{"compound": "Si", "system": "Sn_Si-B_Si associate, charge state -1", "method": "DFT (r2SCAN)", "remark": "such values missed their lab check; one k-point can split like atoms by about 0.3 eV; the frozen core may make Si's shifts 10 to 20% too large", "Si 2p ΔBE (initial state, defective minus perfect crystal, 3-atom average at 2.6 Å from the defect center) [eV]": -0.36, "Si 2p ΔBE (initial state, defective minus perfect crystal, 3-atom average at 3.2 Å from the defect center) [eV]": -0.43, "Si 2p ΔBE (initial state, defective minus perfect crystal, 5-atom average at 3.9 Å from the defect center) [eV]": -0.28, "Si 2p ΔBE (initial state, defective minus perfect crystal, 3-atom average at 4.6 Å from the defect center) [eV]": -0.36}